{"compound": "pristine (001) facet of C54-type TiSi₂", "system": "In atom (in C2H6In; bonded to 2 C, and to 2 Si and 2 Ti of the surface) of reacted InMe3 (split into C2H6In (on Si and Ti) and CH3 (on Si)), θ = 0.64 nm⁻²", "method": "r2SCAN+rVV10", "remark": "the thin slab distorts; the surface is metastable, as it has a lower form; other products may be lower", "shortest In–C bond length [Å]": 2.16, "In-C bond length (max) [Å]": 2.28, "length of the shortest bond from indium to surface silicon [Å]": 2.63, "largest In(adsorbate)–Si(surface) bond distance [Å]": 2.65, "length of the shortest bond from indium to surface titanium [Å]": 2.97, "largest In(adsorbate)–Ti(surface) bond distance [Å]": 3.29}
{"compound": "OH-terminated α-cristobalite SiO₂(101) bearing 4.9 single Si–OH groups per square nanometer", "system": "In atom (in C2H6InO3; bonded to 2 C, and to O of the surface) of the adsorbed product of the step O-InMe2* + O3 → O-InMe(CH2-OOOH)* (earlier: InMe3 binds at O-H and loses Me as CH4), θ = 0.61 nm⁻²", "method": "r2SCAN+rVV10", "remark": "the product may have lower forms", "shortest In–C bond length [Å]": 2.13, "In-C bond length (max) [Å]": 2.17, "adsorbate–surface In–O bond length [Å]": 2.11, "Δz above the uppermost heavy atom of the adsorbate-free surface [Å]": 1.3}